Simulation summary

crystal & space group & system & theory & remark & result \\
\hline
Mg$_{3}$NiO$_{4}$ & Pm$\bar{3}$m, No. 221 & iron substitutional on nickel (FeNi), on 1 of 8 sublattice sites & HSE06 hybrid DFT & - & theoretical energy gap between occupied and unoccupied states 2.816 eV; total spin moment m$_{s}$ of the cell 2 Bohr magnetons; maximum local spin moment 3.579 Bohr magnetons \\
Mn$_{3}$Sn$_{2}$S$_{2}$ & R$\bar{3}$m, No. 166 & neutral sulfur monovacancy (VS), 28-site supercell & TM & - & theoretical energy gap between occupied and unoccupied states 0.000 eV \\
ordered Sn$_{0.1875}$Ge$_{0.1875}$Si$_{0.625}$ & Cm, No. 8 & gallium substitutional on germanium (GaGe) (site 1 of 3), on 1 of 6 sublattice sites & r2SCAN meta-GGA & - & theoretical energy gap between occupied and unoccupied states 0.000 eV \\
BaWO4 & C2/c & Zn substituting for W, 1 in 4 & mBEEF & - & theoretical energy gap between occupied and unoccupied states 1.233 eV \\
Sr2AgCuAs2 & P-6m2 & neutral As vacancy (next to 3 Cu), 24-atom cell & HSE06 hybrid DFT & - & theoretical energy gap between occupied and unoccupied states 0.000 eV \\
ordered InP$_{0.5}$As$_{0.5}$ & P3m1, No. 156 & tellurium substitutional on phosphorus (TeP) (site 3 of 4), on 1 of 12 sublattice sites & optB88-vdW & - & theoretical energy gap between occupied and unoccupied states 0.000 eV \\
CaC$_{2}$-III & - & boron substitutional on carbon (BC) (5-fold site), on 1 of 16 sublattice sites & TM & - & theoretical energy gap between occupied and unoccupied states 0.801 eV \\
Ba$_{2}$LuBiO$_{6}$ & R$\bar{3}$, No. 148 & - & DFT (PBEsol) & - & theoretical energy gap between occupied and unoccupied states 1.726 eV \\
RaCuB2O5 & C2 & Au substituting for Cu, 1 in 6 & HSE06 hybrid DFT & - & theoretical energy gap between occupied and unoccupied states 2.300 eV; total spin moment m$_{s}$ of the cell 6 Bohr magnetons; maximum local spin moment 0.757 Bohr magnetons \\
ZrVO4 & C2/m & F substituting for O (site 2 of 4), 12.5% F & r2SCAN+D3(BJ) & - & theoretical energy gap between occupied and unoccupied states 0.541 eV \\
Be$_{2}$Cu$_{4}$Sn$_{2}$PS$_{7}$ & Ima2, No. 46 & mid pair & HSE06 hybrid DFT & - & theoretical energy gap between occupied and unoccupied states 0.000 eV \\
AgCoF$_{4}$ & Cmmm, No. 65 & zinc substitutional on cobalt (ZnCo), on 1 of 4 sublattice sites & r2SCANh & not the ground state & theoretical energy gap between occupied and unoccupied states 0.000 eV; total spin moment m$_{s}$ of the cell 11 Bohr magnetons; maximum local spin moment 3.233 Bohr magnetons \\